Compound & Symmetry & System & Functional & Result \\
\hline
monoclinic Al2 Hg1 Se2 Te2 & C2, No. 5 & - & DFT-PBEsol & shear modulus (VRH average) 18.51 GPa; Hill Young's modulus E$_H$ 46.86 GPa; Poisson's ratio ν$_H$ in the Hill approximation 0.266; longitudinal wave speed c$_L$ in a polycrystal 3.234 km s⁻¹; shear sound speed (polycrystalline) 1.825 km s⁻¹ \\
AlZn3 & R-3m & -3% biaxial strain in the (0001) plane & MS2 & mean density of states in a window of roughly ±0.2 eV centred on E$_F$ 0.290 states/eV per atom; mean Fermi velocity ⟨v$_F$⟩ 13.88 10⁵ m/s \\